Computed values

orthorhombic Si3C2Ge in No. 44, -4.5% biaxial strain in the (001) plane by PBE → density of states within about 0.2 eV of the Fermi energy 0.146 states/eV per atom
monoclinic Al7P4As2Sb in No. 8 by PBE0 → computed E_g 2.05 eV